Simulation summary

bare TiN(100) surface, ordered monolayer of the carboxylic acid C19H38O2 (R-COOH → RCOO* + ½ H2, R = octadecyl), 3.2 molecules per square nanometre, with 2 in the computational cell by rev-vdW-DF2 (remark: this kind of calculation missed its lab check; such changes were mostly too negative) => work-function modification Δϕ due to the coating 0.17 eV
Ag(111) (clean surface), ordered monolayer of the alcohol C4H10O (R-OH → RO* + ½ H2, R = butyl), 3.97 molecules per square nanometre, with 2 in the computational cell by r²SCAN+rVV10 on rev-vdW-DF2 geometries (remark: this kind of calculation missed its lab check; such changes were mostly too negative) => work-function modification Δϕ due to the coating -0.71 eV
Ti(0001) (clean surface), ordered monolayer of the carboxylic acid C13H26O2 (R-COOH → RCOO* + ½ H2, R = dodecyl), 3.85 molecules per square nanometre, with 2 in the computational cell by optB88-vdW on rev-vdW-DF2 geometries (remark: this kind of calculation missed its lab check; r2SCAN+rVV10's magnetism here may be an artefact; such changes were mostly too negative; noisy by about 0.05 eV; a carboxylate has bent over, and binds through its carbon too; without spin, though the layer may be magnetic) => work-function modification Δϕ due to the coating -1.39 eV
Al(111) (clean surface), ordered monolayer of the thiol C11H22S (R-SH → RS* + ½ H2, R = undec-10-enyl), 3.63 molecules per square nanometre, with 1 in the computational cell by r²SCAN+rVV10 on rev-vdW-DF2 geometries (remark: this kind of calculation missed its lab check; such changes were mostly too negative; a thicker slab binds a little more weakly) => work-function modification Δϕ due to the coating -0.65 eV
bare Ni(111), ordered monolayer of the carboxylic acid C11H5F17O2 (R-COOH → RCOO* + ½ H2, R = 1H,1H,2H,2H-perfluorodecyl), 3.21 molecules per nm², 1 per cell by r²SCAN+rVV10 on rev-vdW-DF2 geometries (remark: this kind of calculation missed its lab check; such changes were mostly too negative) => work-function modification Δϕ due to the coating 0.63 eV
Ta(110) (clean surface), ordered monolayer of C6H6O (R-OH → RO* + ½ H2, R = phenyl), 5.21 molecules per square nanometre, with 2 in the computational cell by r²SCAN+rVV10 on rev-vdW-DF2 geometries (remark: this kind of calculation missed its lab check; such changes were mostly too negative) => work-function modification Δϕ due to the coating -2.20 eV
Ir(111) (clean surface), ordered monolayer of the thiol C7H8S (R-SH → RS* + ½ H2, R = benzyl), 5.24 molecules per square nanometre, with 2 in the computational cell by rev-vdW-DF2 (remark: this kind of calculation missed its lab check; such changes were mostly too negative) => work-function modification Δϕ due to the coating -2.12 eV
adsorbate-free W₂N(001) (tetragonal, β-Mo₂N prototype), ordered monolayer of the amine C12H27N (R-NH2 → RNH2*, R = dodecyl), 5.46 molecules per square nanometre, with 1 in the computational cell by rev-vdW-DF2 (remark: this kind of calculation missed its lab check; such changes were mostly too negative; its size may be too small, as electrons can leak through the layer) => work-function modification Δϕ due to the coating -2.59 eV